Calculated properties

wurtzite AlN (#186), Sb substitutional on N, total magnetic moment 1 μB for q = +1 and 0 μB for q = 0 by r2SCAN (remark: the carrier changes its orbital on the way; from an extrapolated curve; such barriers missed their lab check, and real ones can be far lower) => hole capture barrier E_b (classical, CCD, initial charge state q = 0) 0.26 eV
diamond cubic Si (Fd-3m), Cd on Si's site, net spin 3 μB at charge +1 and 2 μB at charge 0 by HISS (remark: the spin is unsure; the carrier changes its orbital on the way; from an extrapolated curve; such barriers missed their lab check, and real ones can be far lower) => classical electron trapping barrier from configuration-coordinate potential energy curves, defect charge +1 before capture 1.14 eV, hole capture barrier E_b (classical, CCD, initial charge state q = 0) 0.04 eV